Calculated properties

Q: What does DFT-LDA give for Li<sub>2</sub>PtIn [F-43m, cubic]?
A: The E<sub>f</sub> is -0.6 eV/atom.

Q: What does r2SCAN meta-GGA give for La<sub>2</sub>YLuO<sub>6</sub> [P-6m2, hexagonal]?
A: The E<sub>f</sub> is -3.5 eV/atom.